First-principles data

Within DFT-PBEsol, ordered Mg0.25Zn0.25Cd0.5F2 [Immm] is found to have an energy of mixing from MgCdF4 and ZnCdF4 in the Cmmm structure of 0.131 meV/atom.